Compound & Symmetry & Method & Result \\
\hline
CsSrCo2Br8 & P-1 & r²SCAN+U+rVV10 & Cs-site V$_{zz}$ -4.34 ×10²¹ V/m²; cesium electric field gradient (EFG) asymmetry parameter 0.95; Cs quadrupolar coupling constant C$_{Q}$ (absolute value) 0.360 MHz; frequency of the uppermost Cs NQR line 0.070 MHz; Sr-site V$_{zz}$ 1.51 ×10²¹ V/m²; strontium electric field gradient (EFG) asymmetry parameter 0.86 \\
UCuCsSe$_{3}$ & Cmcm & r²SCAN+rVV10 & Cs-site V$_{zz}$ 6.10 ×10²¹ V/m²; cesium electric field gradient (EFG) asymmetry parameter 0.71; Cs quadrupolar coupling constant C$_{Q}$ (absolute value) 0.506 MHz; frequency of the uppermost Cs NQR line 0.103 MHz; Cu-site V$_{zz}$ -0.58 ×10²¹ V/m²; copper electric field gradient (EFG) asymmetry parameter 0.47 \\
FrSbF$_{6}$ & R$\bar{3}$ & DFT (r2SCAN) & Fr-site V$_{zz}$ 9.81 ×10²¹ V/m²; francium electric field gradient (EFG) asymmetry parameter 0.00; Sb-site V$_{zz}$ -1.17 ×10²¹ V/m²; antimony electric field gradient (EFG) asymmetry parameter 0.00; Sb quadrupolar coupling constant C$_{Q}$ (absolute value) 15.4 MHz; frequency of the uppermost Sb NQR line 4.62 MHz \\
Sn$_{2}$AuAgBa & I$\bar{4}$m2 & DFT (r2SCAN) & Ba-site V$_{zz}$ 0.40 ×10²¹ V/m²; barium electric field gradient (EFG) asymmetry parameter 0.00; Ba quadrupolar coupling constant C$_{Q}$ (absolute value) 2.26 MHz; frequency of the uppermost Ba NQR line 1.13 MHz; Ag-site V$_{zz}$ -1.95 ×10²¹ V/m²; silver electric field gradient (EFG) asymmetry parameter 0.00 \\
C$_{7}$H$_{11}$NOS & P$\bar{1}$ & r²SCAN+rVV10 & O-site V$_{zz}$ -13.0 ×10²¹ V/m²; oxygen electric field gradient (EFG) asymmetry parameter 0.53; O quadrupolar coupling constant C$_{Q}$ (absolute value) 8.05 MHz; frequency of the uppermost O NQR line 2.30 MHz; N-site V$_{zz}$ -6.58 ×10²¹ V/m²; nitrogen electric field gradient (EFG) asymmetry parameter 0.38 \\
Al$_{12}$Mg$_{16}$Sb & Cm & DFT (r2SCAN) & Sb-site V$_{zz}$ 6.57 ×10²¹ V/m²; antimony electric field gradient (EFG) asymmetry parameter 0.30; Sb quadrupolar coupling constant C$_{Q}$ (absolute value) 86.3 MHz; frequency of the uppermost Sb NQR line 25.4 MHz \\
Bi$_{2}$InY & P4/mmm & r²SCAN+rVV10 & Y-site V$_{zz}$ -1.73 ×10²¹ V/m²; yttrium electric field gradient (EFG) asymmetry parameter 0.00; In-site V$_{zz}$ 3.42 ×10²¹ V/m²; indium electric field gradient (EFG) asymmetry parameter 0.00; In quadrupolar coupling constant C$_{Q}$ (absolute value) 63.9 MHz; frequency of the uppermost In NQR line 10.6 MHz \\
Hg$_{3}$PdCs & Pm$\bar{3}$m & DFT (r2SCAN) & Cs-site V$_{zz}$ 0.00 ×10²¹ V/m²; Pd-site V$_{zz}$ 0.00 ×10²¹ V/m² \\
potassium ditungstate (K$_{2}$W$_{2}$O$_{7}$) & P2$_{1}$/c & DFT (r2SCAN) & K-site V$_{zz}$ -1.76 ×10²¹ V/m²; potassium electric field gradient (EFG) asymmetry parameter 0.62; K quadrupolar coupling constant C$_{Q}$ (absolute value) 2.57 MHz; frequency of the uppermost K NQR line 1.36 MHz; W-site V$_{zz}$ -20.1 ×10²¹ V/m²; tungsten electric field gradient (EFG) asymmetry parameter 0.63 \\
ZrU$_{3}$Sb$_{5}$ & P6$_{3}$/mcm & r²SCAN+rVV10 & Zr-site V$_{zz}$ -7.06 ×10²¹ V/m²; zirconium electric field gradient (EFG) asymmetry parameter 0.01; Zr quadrupolar coupling constant C$_{Q}$ (absolute value) 30.0 MHz; frequency of the uppermost Zr NQR line 9.01 MHz \\
Ho$_{3}$PON$_{4}$ & I4/mcm & DFT (r2SCAN) & N-site V$_{zz}$ -2.36 ×10²¹ V/m²; nitrogen electric field gradient (EFG) asymmetry parameter 0.72; N quadrupolar coupling constant C$_{Q}$ (absolute value) 1.17 MHz; frequency of the uppermost N NQR line 1.09 MHz \\
In$_{3}$Pd$_{2}$NiY$_{3}$ & P$\bar{6}$2m & DFT (r2SCAN) & Pd-site V$_{zz}$ 14.0 ×10²¹ V/m²; palladium electric field gradient (EFG) asymmetry parameter 0.00; Pd quadrupolar coupling constant C$_{Q}$ (absolute value) 223 MHz; frequency of the uppermost Pd NQR line 66.9 MHz; In-site V$_{zz}$ -3.18 ×10²¹ V/m²; indium electric field gradient (EFG) asymmetry parameter 0.45 \\